First-principles data

MnAu2Al in P63/mmc, neutral Al vacancy, 32-atom cell, from the pure elements
functional: SevenNet-l3i5 (machine-learned potential)
formation energy E_f: 1.18 eV

Pd5In in R32, neutral In vacancy, 24-atom cell, Pd-rich
functional: DFT (r2SCAN)
formation energy E_f: 1.60 eV

lanthanum silver antimonide (LaAg₃Sb₂) in P3̄m1, No. 164, neutral antisite La on the Ag sublattice (La_Ag) (6-fold site), 36-atom simulation cell, with respect to the elemental phases
functional: SevenNet-l3i5 (machine-learned potential)
formation energy E_f: -2.47 eV

magnesium scandium vanadium oxide (MgSc₂VO₆) in P1, No. 1, neutral O vacancy (Vac_O) (site 1 of 6), 30-atom simulation cell, with respect to the elemental phases
functional: DFT (r2SCAN)
formation energy E_f: 5.37 eV

NbW2AlN4 in Pm, neutral N vacancy (site 1 of 4), 32-atom cell, from the pure elements
functional: hybrid DFT (HSE06)
remark: doubtful: it includes the strain energy of another functional's geometry
formation energy E_f: 2.00 eV

Hf3Nb3TiC7 in Cm, neutral Nb-on-Hf antisite (site 3 of 3), 42-atom cell, from the pure elements
functional: optB86b-vdW
remark: doubtful: it includes the strain energy of another functional's geometry
formation energy E_f: 0.95 eV

ZrSnS₂Se₂ in Cm, No. 8, neutral antisite Sn on the Zr sublattice (Sn_Zr) (site 2 of 2), 24-atom simulation cell, with respect to the elemental phases
functional: DFT (r2SCAN)
formation energy E_f: 3.60 eV

GaAl₇N₇As in Pm, No. 6, neutral Al self-interstitial (Alᵢ), 32-atom simulation cell, with respect to the elemental phases
functional: hybrid DFT (HSE06)
remark: doubtful: it includes the strain energy of another functional's geometry
formation energy E_f: 5.43 eV

ordered TaW₂.₅Mo₀.₅ in Pbam, No. 55, neutral W vacancy (V_W) (site 2 of 3), 32-atom simulation cell, with respect to the elemental phases
functional: DFT (r2SCAN)
formation energy E_f: 4.98 eV

PtCu₂Al intermetallic in I4̄m2, No. 119, neutral antisite Cu on the Pt sublattice (Cu_Pt), 32-atom simulation cell, with respect to the elemental phases
functional: mBEEF
remark: doubtful: it includes the strain energy of another functional's geometry
formation energy E_f: 1.46 eV

Pt3Pd4Au in C2/m, neutral Pd vacancy (next to 3 Au, 4 Pd and 5 Pt), 32-atom cell, from the pure elements
functional: SevenNet-0 (machine-learned potential)
formation energy E_f: 0.98 eV

GeSi7 in R3m, neutral Si-on-Ge antisite (site 1 of 2), 48-atom cell, Ge-rich
functional: hybrid DFT (HSE06)
remark: doubtful: it includes the strain energy of another functional's geometry
formation energy E_f: -0.06 eV

Zr₃CoPtNiAl₃ in P3, No. 143, neutral Zr vacancy (V_Zr), 27-atom simulation cell, with respect to the elemental phases
functional: hybrid DFT (HSE06)
remark: doubtful: it includes the strain energy of another functional's geometry
formation energy E_f: 4.18 eV

strontium copper gallium silicide (SrCuGaSi₂) in I4̄m2, No. 119, neutral C at an interstitial site (Cᵢ), 25-atom simulation cell, with respect to the elemental phases
functional: r2SCAN+D4
formation energy E_f: 2.09 eV

AuAsTe in P1̄, No. 2, neutral As self-interstitial (Asᵢ), 30-atom simulation cell, with respect to the elemental phases
functional: DFT-PBEsol
formation energy E_f: 0.88 eV

ordered Hf₀.₂Zr₀.₈Se₁.₄Te₀.₆ in P3m1, No. 156, neutral Zr vacancy (V_Zr) (site 4 of 4), 45-atom simulation cell, with respect to the elemental phases
functional: r2SCAN+D3(BJ)
formation energy E_f: 8.21 eV

Nb2MoCu in P4/mmm, neutral Cu-on-Nb antisite, 32-atom cell, from the pure elements
functional: DFT (r2SCAN)
formation energy E_f: 0.98 eV

Sc₂NiAl intermetallic in Pmm2, No. 25, neutral Sc vacancy (V_Sc) (14-fold site), 32-atom simulation cell, with respect to the elemental phases
functional: DFT-PBEsol
formation energy E_f: 2.26 eV

Cu₆ZnGa intermetallic in P6̄m2, No. 187, neutral H at an interstitial site (Hᵢ), 24-atom simulation cell, with respect to the elemental phases
functional: DFT-PBEsol
formation energy E_f: 0.71 eV

NbPt₆Ga intermetallic in P4/mmm, No. 123, neutral antisite Pt on the Ga sublattice (Pt_Ga), 32-atom simulation cell, with respect to the elemental phases
functional: MS-B86bl
remark: doubtful: it includes the strain energy of another functional's geometry
formation energy E_f: 1.80 eV

Hf3Ta4C7 in C2/m, neutral Ta vacancy (site 2 of 2), 42-atom cell, from the pure elements
functional: r2SCAN+SOC
remark: doubtful: it includes the strain energy of another functional's geometry
formation energy E_f: 4.25 eV

Rh in Fm-3m, neutral He interstitial, 27-atom cell, from the pure elements
functional: DFT-PBEsol
formation energy E_f: 5.19 eV

AuAg₁₄Zn intermetallic in Amm2, No. 38, neutral Ag vacancy (V_Ag) (site 3 of 7), 32-atom simulation cell, with respect to the elemental phases
functional: hybrid DFT (HSE06)
remark: doubtful: it includes the strain energy of another functional's geometry
formation energy E_f: 0.66 eV

hafnium zirconium niobium nitride (HfZr₅NbN₇) in R3m, No. 160, neutral Zr vacancy (V_Zr) (site 1 of 5), 42-atom simulation cell, with respect to the elemental phases
functional: DFT-PBEsol
formation energy E_f: 2.82 eV